Computed values

crystal	space group	system	theory	remark	result
Sn$_5$Cu$_2$AgAu$_4$	P3m1	platinum on the gold site (Pt$_{\mathrm{Au}}$) (site 2 of 4), 1 in 12	PET-OMat-S (machine-learned potential)	-	energy of substitution -0.64 eV
H3Fe2O3Cl	R-3m	Co substituting for Fe (4-fold site), 1 in 8	HISS	doubtful	computed maximum bandgap in the neighbourhood of the Fermi energy 4.328 eV